DFT results

We ran DFT (PBEsol) on ordered GeSe0.5Te0.5 [R-3m, no. 166] and found that its lowest ω_opt(Γ) (< 0 if imaginary) is -79.73 cm-1. We ran DFT (PBEsol) on In5PAs4 [R3m] and found that its E_form is -0.19 eV per atom. When MoReS3Se [P3m1, no. 156] is calculated with rSCAN, the net magnetization is 0.13 μB per atom. We ran PBEsol+D3(BJ) on RbAgS (rubidium silver sulfide) [P4/nmm, no. 129] (constrained to the RbNaS lattice) and found that its CBM effective mass is 0.18 m_0.